| crystal | space group | theory | result |
|---|---|---|---|
| Cd5GeCl12 | C2/m | HSE06 hybrid DFT | calculated band gap 3.97 eV |
| ScMgCo₄ | No. 216 | r2SCAN meta-GGA | interband ε2 (0.5 eV) 52; interband ε2 (0.75 eV) 69; interband ε2 (1 eV) 57; interband ε2 (1.25 eV) 41; interband ε2 (1.5 eV) 27; interband ε2 (2 eV) 18 |
| Ba₄PuN₅ | No. 79 | HSE06 hybrid DFT | calculated band gap 1.73 eV |
| Ni₃PtSe₈ | No. 166 | r2SCAN+rVV10 | states at the Fermi level 0.29 per eV per atom |
| Hf₄Fe₇Ge₆ | No. 229 | r2SCAN meta-GGA | calculated band gap with spin-orbit coupling 0.00 eV |
| CsCu₂TcBr₈ | No. 12 | r2SCAN+U+rVV10 | magnetic moment 0.00 μB per atom |
| Cs₂Ga₂TeS₃ | No. 8 | r2SCAN+rVV10 | mean Bader basin volume (Cs) 39.9 Å³; mean Bader basin volume (Ga) 13.5 Å³; mean Bader basin volume (Te) 49.4 Å³; mean Bader basin volume (S) 35.5 Å³ |
| La2Zn3Ge4 | Cmce | r2SCAN meta-GGA | nearest neighbours (Zn–Ge) 2.52 Å; nearest neighbours (La–Ge) 3.13 Å |
| CaMg₁₀Ag₂ | No. 69 | r2SCAN meta-GGA | resistivity times mean free path along worst axis 13.6 ×10⁻¹⁶ Ω m² |
| HfZn₂Si | No. 123 | r2SCAN meta-GGA | mean interband ε2 from 800 to 2500 nm 16 |
| SnP2O7 | Pa-3 | r2SCAN meta-GGA | bulk over shear modulus 4.90; longitudinal sound speed 6.59 km/s; transverse sound speed 2.64 km/s; mean sound speed 2.99 km/s; Debye temperature 368 K; minimum lattice thermal conductivity 1.1 W/(m K) |
| Ta₂VMo | No. 123 | r2SCAN meta-GGA | sizes of spin moments (with spin-orbit coupling, V) 1.48 μB |